DFT results

loss of one F atom from adsorbed CFC(O)O to the Rh(211) surface, leaving CC(O)O* and F* | optB88-vdW//rev-vdW-DF2 (remark: the same calculation in rev-vdW-DF2 missed its lab check) | activation barrier from the adsorbed reactant: 0.56 eV
O vacancy near the monoclinic-HfO2(001)/amorphous-SiO2 interface, 2.2 Å into the amorphous SiO2 from interface 1, total charge +1, reaction: among the atoms of Si-H-Si, a step that breaks Hf-O, Hf-O, Si-O, Si-O and Si-H and forms Si-Si and O-H | r²SCAN (remark: one path at one site in one model; a more direct path may be much lower; may include a change elsewhere in the stack; not checked against measurements) | forward barrier: 3.40 eV
alpha-quartz silica, beryllium substitutional on silicon, charge -1, spin 1/2, about C1 symmetry, nucleus: O with 1 Si at 1.62 Å and 1 Be at 1.64 Å, 2.27 Å from the atom with the most spin | HSE | isotropic ¹⁷O hyperfine coupling a: -61.2 MHz | axial ¹⁷O hyperfine coupling b (A∥ = a + 2b): -74.8 MHz | quadrupole coupling eQVzz/h of ¹⁷O: -7.34 MHz | field-gradient asymmetry η: 0.83 | net spin on the atom (in its Voronoi cell): 0.468 electrons | net s spin on the atom (in its PAW sphere): 0.011 electrons
clean Mo(110), Si atom (bonded to 4 O, and to Mo of the surface) of intact adsorbed Si(OEt)4, adsorbed at a surface density of 0.89 × 10¹⁴ per cm² | r2SCAN+rVV10 (remark: partly dissociated, with a bond stretched by over 18%) | shortest bond length Si-O: 1.66 Å | longest bond length Si-O: 1.94 Å | bond length Si-Mo (to the surface): 2.58 Å | height above the adsorbate-free surface's top heavy atom: 2.2 Å
P replacing Ni at the coincidence heterointerface of NiAl(110) and the Ta-terminated (0001) face of WC-prototype TaN, substitutional on Ni (1.1 Å from the interface plane, one solute per 1.51 nm²), 13:20 commensurate cells, misorientation 16.1°, TaN strains 1.5% and -0.6% | r²SCAN (remark: not checked against measurements; an idealized interface, with no sites tried inside the TaN) | segregation energy from a substitutional site in bulk NiAl (negative if bound): -1.57 eV
gas-phase reaction SbH2(nPr) → SbH3 + propene | ωB97M(2)//PBE0-D3(BJ) (remark: not checked against measurements) | reaction enthalpy at 298 K: 93.8 kJ/mol
gas-phase ion-pair formation e⁻ + GeH3(SMe) → GeH2(SMe)⁺ + H⁻ + e⁻ | PBE0-D3(BJ)//ωB97X-D3(BJ) (remark: not checked against measurements) | thermochemical threshold energy at 0 K: 9.73 eV
gaseous GeH3(SiH3), name: (silyl)germane | r2SCAN-D4//ωB97X-D3(BJ) (remark: this method's mean absolute error is over its lab check's limit) | vertical ionization energy: 10.32 eV
amorphous InGaZnO4 of low density (4.75 g/cm³), O atom (bonded to 2 In and 2 Ga; 3.17 Å from the defect) at an O vacancy holding one H (charge +1; as H on metal; the missing O was bonded to 1 In, 1 Ga and 1 Zn; nearest metals Zn at 1.8 Å, Ga at 2.2 Å, In at 2.2 Å, Ga at 3.2 Å and Zn at 3.7 Å) | HSE06 on r2SCAN geometries (remark: such values missed their lab check; a learned potential made the glass) | quadrupole coupling C_Q of ¹⁷O: 3.78 MHz
layered hexagonal (held flat) AlN with Hf on 8.33% of the cation sites and C on 8.33% of the anion sites, stress-free, one quasi-random Al44Hf4C4N44 cell | GGA-PBEsol (remark: not checked against measurements) | lattice constant a: 3.345 Å | lattice constant c: 4.237 Å
step with initial state cyclo[C(CH(CH3)2)CH(O)CHC(CH3)CHCH]* and final state cyclo[C(CH(CH3)2)CH(O)CHC(CH2)CHCH]* + H* on Ru (0001) | rev-vdW-DF2 | C-H distance in the transition state (breaking bond): 1.44 Å | magnitude of the transition state's imaginary frequency (rigid slab): 846 cm-1 | net Bader charge on the adsorbate in the transition state: -0.86 e | zero-point correction to the forward barrier: -0.12 eV
loss of one H atom from adsorbed AlH2Cl to the W(110) surface, leaving AlHCl* and H* | harmonic transition-state theory on RPBE//rev-vdW-DF2 | log10 of the forward rate constant in s⁻¹ (200 °C): 12.8 | log10 of the forward rate constant in s⁻¹ (300 °C): 12.9 | log10 of the forward rate constant in s⁻¹ (400 °C): 12.9 | log10 of the backward rate constant in s⁻¹ (300 °C, per site at unit coverages): 11.2 | log10 of the reaction probability per collision from the gas (300 °C): 0.0
planar-constrained hexagonal h-GaN with 4.17% of the cations replaced by Mg and 4.17% by Zr, no applied stress, one SQS realization with cell contents Ga44Mg2Zr2N48 | r²SCAN (remark: the same calculation in HSE06 missed its lab check) | theoretical band gap (counting any defect levels): 1.83 eV
unsupported 8-cation-layer Hf0.5Zr0.5O2 (100) slab cleaved from the tetragonal P42/nmc phase, indexing cell 3.6 × 3.6 × 5.2 Å, alternate-plane Hf/Zr order, substitution per face: 1 × (2 F for one O) per 37 Å² | r2SCAN on r2SCAN+rVV10 geometries (remark: not checked against measurements; it may have no barrier to the lower form; rough, as the bare film leaves this phase; only metastable) | energy change from the bare film (per O replaced by 2 F, taking up HF and giving off H2O, negative if favorable): -2.429 eV
gaseous InMe2(StBu), name: (tert-butanethiolato)dimethylindium | r2SCAN-D4//ωB97X-D3(BJ) (remark: not checked against measurements) | vertical ionization energy: 8.24 eV | adiabatic ionization energy: 7.66 eV | adiabatic electron affinity: 0.68 eV | anion vertical detachment energy: 1.43 eV
electron-attachment-induced cleavage of vapor-phase CdH2 into neutral CdH and the atomic hydrogen anion | ωB97M-V//ωB97X-D3(BJ) (remark: not checked against measurements) | thermochemical threshold energy at 0 K: 2.36 eV
wurtzite beryllium oxide, phosphorus substitutional on oxygen, [defect] = 1×10²⁰ cm⁻³, q = -1, ignoring scattering from mobile carriers | HSE06 (partly with r2SCAN force constants) + T-matrix and Boltzmann transport (remark: the same calculation in r2SCAN missed its lab check on dopants that give free carriers; the change in the bonds probably reaches beyond the atoms calculated) | mean phonon-defect scattering rate from the mass change alone (3 THz): 0.14 ns⁻¹ | mean phonon-defect scattering rate from the mass change alone (4 THz): 0.50 ns⁻¹ | mean phonon-defect scattering rate from the mass change alone (6 THz): 3.5 ns⁻¹ | mean phonon-defect scattering rate from the mass change alone (8 THz): 20 ns⁻¹ | mean phonon-defect scattering rate from the mass change alone (12 THz): 40 ns⁻¹ | mean phonon-defect scattering rate from the mass change alone (16 THz): 41 ns⁻¹
a regular Al-O bond near the interface of Al2O3 on Al0.25Ga0.75N(0001), 1.6 Å into the amorphous Al2O3 from interface 1, the Ga face, (0001), of Al0.25Ga0.75N against Al2O3, total charge 0, reaction: Al-O + H2 → Al-H + H-O | HSE (remark: one path at one site in one model; not checked against measurements) | forward barrier: 0.34 eV | reverse barrier: 0.05 eV | reaction energy (final less initial state): 0.29 eV
5-fold site of α-AlF3(01-12), ligand transfer F* + BCl3 → Cl* + BFCl2, which hands Cl to a top Al atom (originally bonded to 5 F), 1.92 nm² slab cell | rev-vdW-DF2//r2SCAN+rVV10 (remark: not checked against measurements; the ligand ends on another atom) | reaction energy (from the separated reactants to the separated products): -0.21 eV | desorption energy of the gaseous product: 0.13 eV
Σ11 (113) twin boundary in B20 CoSi | r²SCAN (remark: r2SCAN probably overstates its magnetism) | radius of the largest interstitial hole, to the nearest nucleus: 2.07 Å
polar orthorhombic (Pca21) Hf0.5Zr0.5O2 with Dy on 6.25% of the cation sites and compensating vacancies on 1.56% of the O sites, stress-free, one quasi-random Hf15Zr15Dy2O63 cell, single domain, axis 1 the long one and 3 along the polarization as counted from fluorite | HSE (remark: not checked against measurements) | elastic constant C11: 348 GPa | elastic constant C22: 393 GPa | elastic constant C33: 391 GPa | elastic constant C23: 128 GPa | elastic constant C13: 104 GPa | elastic constant C12: 136 GPa
diamond cubic silicon (Fd-3m), tellurium substitutional paired with an arsenic substitutional, charge +1, atom: Si with 3 Si at 2.33 to 2.35 Å and 1 Te at 2.59 Å, 2.6 Å from the defect | PBEsol ΔSCF on r2SCAN geometries (remark: such values missed their lab check; one k-point can split like atoms by about 0.3 eV; the frozen core may make Si's shifts 10 to 20% too large) | core-level Si 2p binding-energy shift (relative to the perfect crystal): 0.73 eV
gaseous bis(1-dimethylamino-2-methyl-2-propoxo)germanium (Ge(dmamp)2), N atom (bonded to 3 C), gas phase, single molecule | r2SCAN on r2SCAN+rVV10 geometries | Bader charge of N (ground state): -1.13 e | Bader charge of N (with the core hole, counting its charge): -1.15 e
amorphous In-Ga oxide (In:Ga = 1:1), O atom (bonded to 2 In and 1 Ga; 3.12 Å from the defect) at an O vacancy (charge 0; the missing O was bonded to 3 In and 1 Ga; nearest metals Ga at 1.7 Å, In at 2.0 Å, In at 2.5 Å, In at 2.7 Å and In at 3.2 Å) | r²SCAN (remark: not checked against measurements; a learned potential made the glass; it may ionize in a larger cell; with the core hole its sign may differ) | initial-state O 1s binding-energy shift (relative to its element's mean in the defect-free film): 0.52 eV | initial-state O 1s binding-energy shift (relative to the same atom without the defect): -0.03 eV
c-indium oxide, indium vacancy defect, charge -2, spin 1/2, on the In site with 6 O at a mean 2.19 Å, about C1 symmetry, nucleus: In with 6 O at 2.13 to 2.23 Å, 4.71 Å from the atom with the most spin | HSE (remark: this charge is never the stable one; the isotropic part lacks core polarization) | isotropic ¹¹⁵In hyperfine coupling a: -19.5 MHz | axial ¹¹⁵In hyperfine coupling b (A∥ = a + 2b): 0.99 MHz
loss of neutral Mo(O2CH)2 on electron ionization of gaseous Mo(O2CH)3 to leave a rearranged O2CH⁺ cation and 2 free electrons | PBE0-D3(BJ)//ωB97X-D3(BJ) (remark: not checked against measurements) | thermochemical threshold energy at 0 K: 11.60 eV
shorted SrRuO3(001)/BaTiO3(001)/SrRuO3(001) MFM stack (tetragonal P4mm ferroelectric, RuO2 electrode termination), 17 cation planes thick, ending in BaO, cubic perovskite SrRuO3 strained to fit the film, abrupt single-domain model, with La in place of all the outermost cations at its top interface, polarized away from the top interface, reached by spontaneous reversal from the opposite polarity, planes counted from the interface that the polarization points away from | r2SCAN+rVV10 (remark: not checked against measurements) | out-of-plane polar cation-anion offset in cation plane 1: -0.09 Å | out-of-plane polar cation-anion offset in cation plane 2: 0.14 Å | out-of-plane polar cation-anion offset in cation plane 3: 0.13 Å | out-of-plane polar cation-anion offset in cation plane 4: 0.12 Å | out-of-plane polar cation-anion offset in cation plane 5: 0.12 Å | out-of-plane polar cation-anion offset in cation plane 6: 0.13 Å
amorphous In-Ga-Zn oxide (In:Ga:Zn = 2:1:1), O atom (bonded to 1 Ga and 2 Zn; 3.04 Å from the defect) at an O vacancy holding two H (charge +2; as one H on metal and a hydroxyl; the missing O was bonded to 2 Ga and 1 Zn; nearest metals Ga at 1.8 Å, Ga at 1.9 Å, Zn at 2.1 Å, Ga at 2.5 Å and Ga at 3.7 Å) | r²SCAN (remark: such values missed their lab check; a learned potential made the glass) | quadrupole coupling C_Q of ¹⁷O: 5.43 MHz | field-gradient asymmetry η: 0.43
β-silicon nitride, antimony substitutional on nitrogen, N site, CN = 3 (Si), d_avg = 1.74 Å, M = 1 μB (q = -3), 0 μB (q = -4) | HSE (remark: it has rearranged away from the named sites; one charge is never the lowest (negative U); an unsure charge correction; such energies were too low in their lab check) | vertical photoionization energy (electron release from charge -4): 1.56 eV | vertical emission energy if radiative (hole capture at charge -4): 4.21 eV
TaCl3(OH)⁺ → TaCl2(OH)⁺ + Cl (gas phase) | ωB97M-V//ωB97X-D3(BJ) (remark: not checked against measurements) | dissociation energy at 0 K: 4.68 eV
hydrogen interstitial close to the amorphous Al2O3/amorphous SiO2 interface, amorphous Al2O3 layer, 4.9 Å away from interface 2, bonded to 1 oxygen when the charge is +1 and to 2 aluminum when it is -1, Fermi level at the top of the valence band of amorphous Al2O3, with respect to H2 molecules | HISS (remark: one site in one model; the H stays a proton, with its electrons on the stack's own atoms; not checked against measurements) | formation energy (charge 0): 2.32 eV
4H-SiC (P63mc) with Sn on 1.56% of the C sites (7.6×10²⁰ cm⁻³), periodic array of neutral dopants, site beside 4 Si (hexagonal), at the undoped r2SCAN lattice, site symmetry 3m, no spin-orbit coupling | LAK on r2SCAN geometries (remark: not checked against measurements; another form is close in energy, and other methods may prefer it) | shift on doping of the lowest level into which the valence band edge splits: -0.140 eV | spectral weight of the lowest level into which the valence band edge splits: 80 % | shift on doping of the second-lowest level into which the valence band edge splits: 1.024 eV | spectral weight of the second-lowest level into which the valence band edge splits: 15 %